First-principles data

According to PW6B95-D3(BJ)//ωB97X-D3(BJ), the metathesis reaction TiF4(g) + SiH3N(CH3)2(g) → Ti(N(CH3)2)F3(g) + SiH3F(g) (remark: not checked against measurements) has a ΔH of reaction at 298 K of -12.6 kJ/mol.

According to r2SCAN-D4//ωB97X-D3(BJ), gas-phase silyl group transfer between Al(CH3)2Cl and SiHCl3 producing Al(SiCl3)(CH3)2 and HCl (remark: not checked against measurements) has a ΔH of reaction at 298 K of 160.2 kJ/mol.

At the r2SCAN-D4//ωB97X-D3(BJ) level, the gas-phase conversion of SiBr4 to SiBr3I via protonolysis by HI with release of HBr shows a ΔH of reaction at 298 K of 11.7 kJ/mol.

According to PBE0-D3(BJ), the gas-phase reaction B(NEtMe)3 + NH3 → B(NH2)(NEtMe)2 + HNEtMe (remark: not checked against measurements) has an enthalpy change of the reaction at 298 K of -1.6 kJ/mol and an entropy change of the reaction at 298 K and 1 bar of 47 J/(mol K).

According to r2SCAN-D4//PBE0-D3(BJ), the gas-phase reaction SiH3(NHtBu) → SiH3(NH2) + Me2C=CH2 (remark: not checked against measurements) has an enthalpy change of the reaction at 298 K of 62.1 kJ/mol.

According to ωB97M-V//PBE0-D3(BJ), the gas-phase reaction Zr(nPr)4 → ZrH(nPr)3 + propene (remark: not checked against measurements) has an enthalpy change of the reaction at 298 K of 111.1 kJ/mol, a Gibbs energy change on reaction at 298 K and 1 bar of 62 kJ/mol, a Gibbs energy change on reaction at 500 K and 1 bar of 26 kJ/mol and a Gibbs energy change on reaction at 700 K and 1 bar of -11 kJ/mol.

According to r2SCAN-D4//ωB97X-D3(BJ), the addition reaction MoO2F2 + SiH4 → MoH(O)(SiH3O)F2 in the gas phase (remark: not checked against measurements) has a ΔH of reaction at 298 K of -38.0 kJ/mol.

At the optB88-vdW//PBE0-D3(BJ) level, the gas-phase reaction MoO2Br2 → MoO2Br + Br (remark: not checked against measurements) shows a molar reaction enthalpy at 298 K of 366.0 kJ/mol.

According to r2SCAN-D4//PBE0-D3(BJ), the gas-phase reaction Co(dmap)2 + H2O → Co(OH)(dmap) + Hdmap (dmap: 1-dimethylamino-2-propoxo) (remark: not checked against measurements) has an enthalpy change of the reaction at 298 K of 111.9 kJ/mol.

According to PBE0-D3(BJ), the gas-phase reaction Ru(CH2CHCHCH2)(CO)3 → Ru(CO)3 + CH2CHCHCH2 (remark: not checked against measurements) has a molar reaction enthalpy at 298 K of 271.8 kJ/mol and a ΔrS(298 K, 1 bar) of 204 J/(mol K).

At the r2SCAN-D4//PBE0-D3(BJ) level, the gas-phase reaction ZrCl3(OMe) → ZrHCl3 + HCHO (remark: not checked against measurements) shows an enthalpy change of the reaction at 298 K of 300.6 kJ/mol.

At the rev-vdW-DF2//PBE0-D3(BJ) level, the gas-phase reaction Ti(CH3)2Cp2 → Ti(CH3)Cp2 + CH3 shows a molar reaction enthalpy at 298 K of 198.3 kJ/mol.

At the r2SCAN-D4//ωB97X-D3(BJ) level, the ligand redistribution InF3(g) + AlI3(g) → InF2I(g) + AlFI2(g) (remark: not checked against measurements) shows a ΔH of reaction at 298 K of -129.6 kJ/mol.

According to PW6B95-D3(BJ)//ωB97X-D3(BJ) (ωB97X-V for some structures), the gas-phase oxidative addition Ru(PhEt) + SiH4 → RuH(PhEt)(SiH3) (PhEt: ethylbenzene) (remark: the same calculation in ωB97M-V missed its lab check on transition metals' reaction enthalpies) has a ΔH of reaction at 298 K of -172.7 kJ/mol.

At the ωB97M(2)//PBE0-D3(BJ) level, the gas-phase reaction Co(CO)3(NO) → Co(CO)3 + NO (remark: not checked against measurements; far from the other functionals) shows a molar reaction enthalpy at 298 K of 322.6 kJ/mol.

At the PBE0-D3(BJ)//ωB97X-D3(BJ) level, the addition reaction WOF4 + HCl → W(OH)ClF4 in the gas phase (remark: not checked against measurements) shows a ΔH of reaction at 298 K of -7.7 kJ/mol.

At the PW6B95-D3(BJ)//ωB97X-D3(BJ) level, the gas-phase conversion of SiH(CH3)3 to SiH(CH3)2(OCH3) via protonolysis by CH3OH with release of CH4 shows a ΔH of reaction at 298 K of -107.1 kJ/mol.

According to PW6B95-D3(BJ)//ωB97X-D3(BJ), gas-phase silyl group transfer between AlF3 and SiH2Cl2 producing Al(SiHCl2)F2 and HF (remark: not checked against measurements) has a ΔH of reaction at 298 K of 167.9 kJ/mol.

At the CCSD(T)//PBE0-D3(BJ) level, the gas-phase reaction CdMe2 + HF → CdMeF + CH4 (remark: not checked against measurements) shows an enthalpy change of the reaction at 298 K of -75.8 kJ/mol.

At the r2SCAN-D4//ωB97X-D3(BJ) level, the homogeneous gas reaction in which Rh(CH2CHCH2)(CO) oxidatively adds HI to afford RhH(CH2CHCH2)I(CO) (remark: the same calculation in ωB97M-V missed its lab check on transition metals' reaction enthalpies) shows a ΔH of reaction at 298 K of -163.2 kJ/mol.

According to CCSD(T)//PBE0-D3(BJ), the gas-phase reaction Ni(acac)2 → Ni(CH3C(O)CHCO)(acac) + CH3 (acac: acetylacetonate) (remark: not checked against measurements; a ground state's spin is unsure) has a molar reaction enthalpy at 298 K of 309.8 kJ/mol.

At the ωB97M-V//ωB97X-D3(BJ) level, the gas-phase conversion of GaF3 to Ga(NH2NH)F2 via protonolysis by N2H4 with release of HF shows a ΔH of reaction at 298 K of 30.0 kJ/mol, a Gibbs free energy of reaction at 100 °C and 1 bar of 32.0 kJ/mol, a Gibbs free energy of reaction at 200 °C and 1 bar of 32.4 kJ/mol, a Gibbs free energy of reaction at 300 °C and 1 bar of 32.6 kJ/mol and a Gibbs free energy of reaction at 400 °C and 1 bar of 32.6 kJ/mol.

At the PW6B95-D3(BJ)//ωB97X-D3(BJ) level, the abstraction reaction Ta(CH3)3Cl2 + SiH3 → Ta(CH3)3Cl + SiH3Cl in the gas phase (remark: the same calculation in ωB97M-V missed its lab check on transition metals' reaction enthalpies; strong spin-orbit coupling is left out) shows a ΔH of reaction at 298 K of -29.7 kJ/mol.

At the PBE0-D3(BJ) level, the gas-phase reaction TaF4(NEt2) → TaHF4 + EtN=CHMe (remark: not checked against measurements) shows an enthalpy change of the reaction at 298 K of 204.3 kJ/mol and an entropy change of the reaction at 298 K and 1 bar of 184 J/(mol K).